Formula	System	Functional	Remark	Arrhenius-form activation energy for release of the gaseous product from the surface at 250 °C [eV]	log10 of the desorption rate constant of the gaseous product in s⁻¹ at 250 °C
amorphous SiO2 film surface with an areal OH density of 4.1/nm²	reaction O-H* + SiMe2(C2H4CF3)(NMe2) → O-SiMe2(C2H4CF3)* + HNMe2 (SiMe2(C2H4CF3)(NMe2) = (dimethylamino)dimethyl(3,3,3-trifluoropropyl)silane), at a gas pressure of 10 Pa, in a 1.45 nm² simulation cell	transition-state theory on HSE06-D3(BJ)//r2SCAN+rVV10	not checked against measurements; one patch of a glass that a learned potential made; the slab has a lower form	0.37	12.3
amorphous HfO2 film surface with an areal OH density of 6.7/nm²	reaction O-H* + InMe3 → O-InMe2* + CH4 (InMe3 = trimethylindium), at a gas pressure of 10 Pa, in a 1.19 nm² simulation cell	transition-state theory on optB88-vdW//r2SCAN+rVV10	not checked against measurements; one patch of a glass that a learned potential made	0.03	12.6